## WCoCu [Imm2]
HSE06 results
volume: 12.3 Å³ per atom

## Si$_{3}$GeTe$_{4}$I$_{4}$ [P1]
PET-MAD-S 1.6+D3(BJ) (machine-learned potential) results
volume: 35.7 Å³ per atom

## Fe$_{2}$TaZr [P4/mmm]
r2SCAN results
ρ: 10.42 g/cc
mean distance to the closest neighbouring atom: 2.676 Å
lattice parameter a: 3.108 Å
lattice parameter c: 6.336 Å
average distance from the Fe site to its 14 nearest neighbors: 2.889 Å

## AlGaInAs$_{3}$ [P6$_{3}$mc]
HSE06 results
calculated energy band gap: 0.94 eV

## AlNbZrC [P-6m2]
PBEsol results
resistivity ρ at 300 K: 37.3 μΩ·cm

## Cu$_{2}$NiFe [I-4m2]
r2SCAN results
lattice parameter a: 3.613 Å
lattice parameter c: 6.981 Å
ρ: 8.806 g/cc
mean distance to the closest neighbouring atom: 2.512 Å

## ordered AlP$_{0.25}$As$_{0.75}$ [P-4m2]
rSCAN results
average electron effective mass: 0.31 m_0

## Al$_{2}$ZnW [I-4m2], biaxial ε$_{∥}$ = +1%, (001) plane
PET-OMat-S (machine-learned potential) results
minimum optical phonon frequency ω$_{min}$ at the Γ point (imaginary modes negative): 132.0 cm-1

## Ta2WSiC4 [P3m1], -1.6% biaxial strain in the (0001) plane
HSEsol results
electronic DOS in a window of about ±0.2 eV centered on the Fermi energy: 0.343 states/eV per atom
elastic strain energy: 7.243 meV atom⁻¹
average in-plane stress (tensile positive): -6.135 GPa

## HfGeO$_{4}$ [Cmmm]
r2SCAN results
direction-averaged hole mass m$_{h}$ (harmonic mean): 1.659 m_0

## Co$_{8}$N [Fm-3m], applied [001]–[110] shear of +1.5%
PBEsol results
remark: without LO-TO splitting
maximum zone-center phonon frequency (no LO-TO splitting): 612 cm-1

## MnCu$_{3}$ [R-3m]
PBEsol results
remark: not the ground state
c$_{33}$: 242.1 GPa
c$_{44}$: 34.68 GPa
largest local spin magnetic moment μ$_{spin}$: 3.167 μ_B